With r2SCAN+rVV10 with HSE06 band edges, we obtain for a bcc Nb(110) contact on orthorhombic ScAlN₂(010) [wurtzite (10-10)], fit 4 (remark: this method failed a lab check: a barrier's change between two metals on one substrate) a Schottky barrier height for electrons of 1.66 eV and a Schottky barrier height for holes of 2.55 eV.